DFT results

Q: What does transition-state theory on HSE06-D3(BJ)//r²SCAN+rVV10 give for the reaction [C6H5N]H* + Hf(NEtMe)4 → [C6H5N]Hf(NEtMe)3* + HNEtMe (Hf(NEtMe)4 = tetrakis(ethylmethylamido)hafnium) at a full inhibitor layer of aniline (bound by aniline + OH* → C6H6N* + H2O; 4.2 per nm²) on amorphous HfO₂ surface bearing 6.7 OH groups per nm² (1.19 nm² periodic slab, gas held at 10 Pa) (remark: not checked against measurements; a higher saddle may lie on the way; an unconfirmed saddle; crowded by its periodic images; one patch of a glass that a learned potential made; with estimated vibrations)?
A: The log10 of the surface reaction rate constant relative to the adsorbed state, k in s⁻¹, T = 250 °C is -14.8.

Task: estimate the transition-state theory on rev-vdW-DF2//r²SCAN+rVV10 result for the reaction HfCp(NMe2)3 → Hf(C5H5)(NMe2)2* + NMe2* (HfCp(NMe2)3 = (cyclopentadienyl)tris(dimethylamido)hafnium) at a full inhibitor layer of ethanol (bound by EtOH → C2H5O* + ½ H2; 4.7 per nm²), less one molecule per cell, on bare Cu(111) surface (1.48 nm² periodic slab, gas held at 10 Pa) (remark: not checked against measurements; an unconfirmed saddle; includes a rearrangement of the surface; the inhibitors move aside, over an unknown barrier; with estimated vibrations).
Answer: log10 of the surface reaction rate constant relative to the adsorbed state, k in s⁻¹, T = 250 °C 5.7

Task: estimate the transition-state theory on rev-vdW-DF2//r²SCAN+rVV10 result for the reaction Ru(dmbd)(CO)3 → C9H9O3Ru* + H* (by C-H scission; Ru(dmbd)(CO)3 = tricarbonyl(2,3-dimethylbutadiene)ruthenium) on bare Ru(0001) surface (1.01 nm² periodic slab, gas held at 10 Pa) (remark: this method missed its lab check on sticking probabilities; with estimated vibrations).
Answer: log10 of the surface reaction rate constant relative to the adsorbed state, k in s⁻¹, T = 250 °C 10.9

Q: What does transition-state theory on ωB97M-V//r²SCAN+rVV10 give for the reaction O-H* + MoO2Br2 → O-MoOBr2(OH)* on amorphous SiO₂ surface bearing 4.1 OH groups per nm² (1.45 nm² periodic slab, gas held at 10 Pa) (remark: r2SCAN+rVV10 missed its lab check on sticking probabilities; one patch of a glass that a learned potential made; the slab has a lower form; with estimated vibrations)?
A: The log10 of the surface reaction rate constant relative to the adsorbed state, k in s⁻¹, T = 250 °C is 5.9.

Q: What does transition-state theory on ωB97M-V//r²SCAN+rVV10 give for the reaction C3H9Si* + H2 → C3H10Si + H* at a full inhibitor layer of (dimethylamino)trimethylsilane (bound by SiMe3(NMe2) + H* → SiC3H9* + C2H7N; 3.9 per nm²) on amorphous Ta₂O₅ surface bearing 4.7 OH groups per nm² (1.27 nm² periodic slab, gas held at 10 Pa) (remark: r2SCAN+rVV10 missed its lab check on layers' densities and losses; one patch of a glass that a learned potential made; the slab has a lower form; with estimated vibrations)?
A: The log10 of the surface reaction rate constant relative to the adsorbed state, k in s⁻¹, T = 250 °C is -14.2.

Q: What does transition-state theory on HSE06-D3(BJ)//r²SCAN+rVV10 give for the reaction O-H* + MoCl5 → O-MoCl4* + HCl at a full inhibitor layer of (dimethylamino)trimethylsilane (bound by SiMe3(NMe2) + H* → SiC3H9* + C2H7N; 3.0 per nm²) on hydroxylated m-ZrO₂(1̄11), bridging OH coverage 4.5 nm⁻² (1.33 nm² periodic slab, gas held at 10 Pa) (remark: not checked against measurements; from a constrained structure, not a true saddle; with estimated vibrations)?
A: The log10 of the surface reaction rate constant relative to the adsorbed state, k in s⁻¹, T = 400 °C is -3.9.

Q: What does transition-state theory on optB88-vdW//r²SCAN+rVV10 give for the reaction [C4H7O]* + Mo(NtBu)2(NMe2)2 → NMe2* + [C4H7O]Mo(NtBu)2(NMe2)* (Mo(NtBu)2(NMe2)2 = bis(tert-butylimido)bis(dimethylamido)molybdenum) at a full inhibitor layer of butanal (bound by butanal → C4H7O* + ½ H2; 4.0 per nm²), less one molecule per cell, on bare W(110) surface (1.48 nm² periodic slab, gas held at 10 Pa) (remark: not checked against measurements; an unconfirmed saddle; its electronic state is in doubt; with estimated vibrations)?
A: The log10 of the surface reaction rate constant relative to the adsorbed state, k in s⁻¹, T = 250 °C is -10.7.

Q: What does transition-state theory on ωB97M-V//r²SCAN+rVV10 give for the reaction O-[C3H7Cl2Si]* + MoO2Cl2 → O-MoOCl2(O[C3H7Cl2Si])* at a full inhibitor layer of trichloro(propyl)silane (bound by Si(nPr)Cl3 + H* → SiC3H7Cl2* + HCl; 2.7 per nm²) on amorphous Al₂O₃ surface bearing 7.2 OH groups per nm² (1.11 nm² periodic slab, gas held at 10 Pa) (remark: not checked against measurements; an unconfirmed saddle; one patch of a glass that a learned potential made; the slab has a lower form; with estimated vibrations)?
A: The log10 of the surface reaction rate constant relative to the adsorbed state, k in s⁻¹, T = 400 °C is 2.9.

Q: What does transition-state theory on rev-vdW-DF2//r²SCAN+rVV10 give for the reaction Ru(dmbd)(CO)2* + H2 → Ru(dmbd)(CO)(H2)* + CO on amorphous TiO₂ slab with a coverage of 4.1 OH nm⁻², holding the Ru(dmbd)(CO)₂ fragment left when Ru(dmbd)(CO)₃ loses CO (1.46 nm² periodic slab, gas held at 10 Pa) (remark: not checked against measurements; one patch of a glass that a learned potential made; the ligand could probably leave far faster unaided; with estimated vibrations)?
A: The log10 of the surface reaction rate constant relative to the adsorbed state, k in s⁻¹, T = 250 °C is -3.3.

Task: estimate the transition-state theory on rev-vdW-DF2//r²SCAN+rVV10 result for the reaction Mo(MeCp)(CO)2(NO) → Mo(MeCp)(CO)(NO)* + CO (Mo(MeCp)(CO)2(NO) = dicarbonyl(methylcyclopentadienyl)(nitrosyl)molybdenum) on β-phase Si₃N₄(0001) covered by 6.0 OH and 6.0 NH per nm² (1.50 nm² periodic slab, gas held at 10 Pa) (remark: this method missed its lab check on sticking probabilities; a lower path may exist; the slab has a lower form; with estimated vibrations).
Answer: log10 of the surface reaction rate constant relative to the adsorbed state, k in s⁻¹, T = 250 °C -2.4

Task: estimate the transition-state theory on rev-vdW-DF2//r²SCAN+rVV10 result for the reaction [C6H6N]* + Mo(C6H6)2 → [C6H6N]Mo(C6H6)* + C6H6 at a full inhibitor layer of aniline (bound by aniline → C6H6N* + ½ H2; 4.5 per nm²), less one molecule per cell, on bare TiN(100) surface (1.78 nm² periodic slab, gas held at 10 Pa) (remark: not checked against measurements; an unconfirmed saddle; other bonds change too; with estimated vibrations).
Answer: log10 of the surface reaction rate constant relative to the adsorbed state, k in s⁻¹, T = 250 °C -5.3

Task: estimate the transition-state theory on rev-vdW-DF2//r²SCAN+rVV10 result for the reaction [C4H9S]* + AlEt3 → Et* + [C4H9S]AlEt2 (AlEt3 = triethylaluminium) at a full inhibitor layer of butanethiol (bound by BuSH → C4H9S* + ½ H2; 5.9 per nm²), less one molecule per cell, on bare Mo(110) surface (1.54 nm² periodic slab, gas held at 10 Pa) (remark: not checked against measurements; a higher saddle may lie on the way; from a constrained structure, not a true saddle; the top may be a constrained point on the way into the layer; with estimated vibrations).
Answer: log10 of the surface reaction rate constant relative to the adsorbed state, k in s⁻¹, T = 250 °C -9.5